First-principles data

Compound, Space group, Case, Functional, Remark, Result
polar orthorhombic HfO2, Pca2_1, "W substituting for Hf (WHf), charge 0, spin 1, about C1 symmetry, nucleus: Hf with 7 O at 2.03 to 2.27 Å, 3.39 Å from the atom with the most spin", r²SCAN on HSE06 geometries, the electron may be partly the host's own, Voronoi atomic spin population ρ 0.007 electrons
4H-SiC, P6_3mc, "antisite Si on the C sublattice next to vanadium substituting for Si, 4H polytype, charge -1, spin 1, on the quasi-cubic site of C and the quasi-cubic site of Si, about C3v symmetry, nucleus: V with 4 C at 2.00 to 2.42 Å and 4 Si at 2.28 to 2.65 Å, part of the defect and with the most spin", HSE, -, Voronoi atomic spin population ρ 1.720 electrons; net s-electron spin within the atom's projector augmented-wave sphere 0.015 electrons; p-orbital spin population in the atom's PAW sphere 0.010 electrons; N_d↑ − N_d↓ in the atom's PAW sphere 1.641 electrons